Computed values

| crystal | space group | system | theory | remark | formation energy per atom [eV atom⁻¹] |
|---|---|---|---|---|---|
| AuBa$_2$BrSe$_2$ | R-3m, rhombohedral | - | vdW-DF | doubtful: it includes the strain energy of another functional's geometry | -1.7 |
| Cs2K2CdAsP | R-3m | R-3m order with 0% unlike pairs | r2SCAN | - | -0.5 |
| AgGaMn$_2$Se$_4$ | I-42m, tetragonal | - | PET-OMat-S (machine-learned potential) | not the ground state | -0.4 |
| C$_4$NbW$_2$Zr | C2/m, monoclinic | - | MACE-MPA-0 (machine-learned potential) | - | -0.3 |
| lanthanum yttriate | Imma, orthorhombic | - | r2SCAN | - | -3.8 |
| CdMg$_3$O$_6$Sn$_2$ | P4mm, tetragonal | - | HSE06 | doubtful: it includes the strain energy of another functional's geometry | -1.6 |
| As$_3$Sc$_2$Ti | P-3m1, trigonal | - | TM | doubtful: it includes the strain energy of another functional's geometry | -1.3 |
| Co$_3$Fe | I4/mmm, tetragonal | - | SevenNet-l3i5 (machine-learned potential) | - | -0.1 |
| RbGeCl3 | Cmcm | - | r2SCAN | - | -1.4 |
| Al$_5$Ir$_6$Si | Cmmm, orthorhombic | - | PBEsol | - | -0.8 |
| LaPRhSi | P4/nmm, tetragonal | - | PET-OMat-S (machine-learned potential) | - | -1.2 |
| Ge$_2$PbTe$_3$ | P2$_1$/m, monoclinic | - | vdW-DF2 | doubtful: it includes the strain energy of another functional's geometry | 0.0 |